Simulation summary

Q: What does r2SCAN meta-GGA give for La2Ni3RuGe4 (P-4m2, tetragonal)?
A: The nearest neighbours (Ni–Ge) is 2.41 Å, the nearest neighbours (Ru–Ge) is 2.46 Å and the nearest neighbours (La–Ni) is 3.18 Å.

Task: estimate the r2SCAN meta-GGA result for BaCu4As2 (Cmmm, orthorhombic).
Answer: nearest neighbours (Cu–As) 2.40 Å and nearest neighbours (Ba–As) 3.44 Å